Computed values

With r2SCAN meta-GGA, we obtain for Cr1 Nb2 [I4/mmm, #139] an ε2 at 3 eV excluding the intraband (Drude) term of 24 and an ε2 at 5 eV excluding the intraband (Drude) term of 16.
Calculations on NiPd3Zn [C2/m] with r2SCAN meta-GGA yield a worst-axis resistivity scaling figure of merit ρ0 × λ of 16.4 ×10⁻¹⁶ Ω m² and a spin polarisation of the current of 44 %.
With r2SCAN meta-GGA, we obtain for Fe2 Pt1 W1 [P4/mmm, #123] a tungsten 5d density of states at the Fermi energy per eV per tungsten atom of 0.86, an iron 3d density of states at the Fermi energy per eV per iron atom of 0.55 and a platinum 5d density of states at the Fermi energy per eV per platinum atom of 0.33.
Calculations on Br6 Li2 Mn1 Pb1 [R3, #146] with r2SCAN+U+rVV10 yield a CBM effective mass of 2.10 mₑ.